the reaction Ru(EtCp)* → Ru* + (EtCp)* on Ru(10-15) by RPBE//rev-vdW-DF2 → activation energy from the adsorbed reactant 1.28 eV
surface reaction NH_ads → H_ads + N_ads on the mixed Hf–N termination of HfN(100) by optB88-vdW//rev-vdW-DF2 (remark: the same calculation in rev-vdW-DF2 missed its lab check; the program warned about an electronic state) → activation energy from the adsorbed reactant 2.08 eV
the reaction Al(C2H5)F* → AlF* + C2H5* on Al-terminated Al3Ta(110) by rev-vdW-DF2 (remark: this method missed its lab check; the saddle has no imaginary mode on a rigid slab; the saddle is mainly another motion than the bond's breaking) → activation energy from the adsorbed reactant 0.99 eV
formation of SiCl3* and Me-amd* from SiCl3N(C(CH3)(NCH3))(CH3)* on the Ni-terminated (100) facet of δ-Ni2Si (indexed with b < a < c), Me-amd: N,N'-dimethylacetamidinate by RPBE//rev-vdW-DF2 (remark: a lower, chelated state may have been missed; DFT didn't follow the whole path; further bonds break past the saddle; the reactant is unbound in this method, so this means little) → activation energy from the adsorbed reactant 0.73 eV